Computed values

crystal; symmetry; system; method; remark; result
MgV2O6(110) surface; No. 12; 13.0 Å thick; DFT (LDA); -; conduction band minimum below the vacuum level 5.51 eV
GaAlPSb; R3m; (11-20) surface, 4.1 Å film; PET-OMat-S (machine-learned potential); -; surface energy 0.40 J/m²
HfZrS2Te2; Pm; As substituting for S (site 2 of 4), 12.5% As; optB88-vdW; -; density of states N(E) averaged over approximately EF ± 0.4 eV 0.220 states/eV per atom
Ti2NbN3(100) surface; No. 12; 6.5 Å thick; DFT-PBE; -; "mean NN distance 2.062 Å; extent of the slab's atomic coordinates along the surface normal 4.460 Å; shortest interatomic distance 1.987 Å"
Rb2SnBrCl5; No. 107; -; DFT-PBEsol; -; "ε∞ (isotropic average) 3.062; n_avg (long-wavelength limit, mean over directions) 1.750"
Hf2TaNbTi4O16; No. 44; -; DFT (r2SCAN); -; maximum site-projected spin moment 0.435 Bohr magnetons
Cd2HgSTe2; No. 44; -; DFT (LDA); without LO-TO splitting; highest Γ-point phonon frequency 245 cm-1
La2ScAlO6; No. 148; -; optB88-vdW; -; calculated E_gap 4.26 eV
PbBr2; No. 64; 2D sheet, 3-layer-thick film; LAK; -; IP 7.22 eV
MgCd2Zn3O6; No. 5; -; B3LYP; -; calculated E_gap 2.44 eV
B11 TiCu(100) surface; -; 7.8 Å thick; RPBE; -; density of states N(E) averaged over approximately EF ± 0.2 eV 1.031 states/eV per atom
MnFePtNi; No. 99; Cr_Fe, 1 out of 8; MACE-MPA-0 (machine-learned potential); -; ΔE_sub 0.14 eV
ZrMoSe2Te2; Pm; neutral Se-on-Te antisite (3-fold site), 24-atom cell, from the pure elements; DFT (LDA); doubtful: it includes the strain energy of another functional's geometry; formation energy E_f -0.51 eV
Cu(001) surface; No. 225; 7.2 Å thick; DFT-PBE; -; density of states N(E) averaged over approximately EF ± 0.2 eV 0.355 states/eV per atom
W3Ni; No. 221; -; DFT-PBEsol; -; formation enthalpy 0.18 eV atom⁻¹
Ge3Si5; No. 6; V_Ge^{0} (site 1 of 3), 32-site supercell; hybrid DFT (HSE06); doubtful; "M_tot per cell 0.500 Bohr magnetons; maximum site-projected spin moment 0.200 Bohr magnetons"